Computed values

O vacancy with 2 Al in place of 2 Hf beside it near the interface of monoclinic HfO2(001) on amorphous SiO2, 0.7 Å from interface 1, on the monoclinic HfO2 side by HISS (remark: one site in one model; the same calculation in HSE06 missed its lab check) -> (+2/0) charge transition level above the VBM of monoclinic HfO2 1.82 eV, (0/-2) charge transition level above the VBM of monoclinic HfO2 6.07 eV